- silver magnesium tin sulfide (Ag2MgSnS4) (I-4, no. 82): r2SCAN modulus of rigidity (G) 15 GPa, Young modulus 41 GPa
- Mg5Bi2Sb8 (I4122): HSE06 theoretical direct gap Eg^dir 1.17 eV
- platinum hafnium oxide (PtHfO4) (P2/m, no. 10), temperature: 300: r2SCAN lattice contribution to the c-axis thermal conductivity at 300 K from Boltzmann transport theory at the r2SCAN level 3.67 W/(m K)
- Ru-Os-Al compound RuOsAl6 (Cmmm, no. 65): HSE06 volume 17.3 Å³ per atom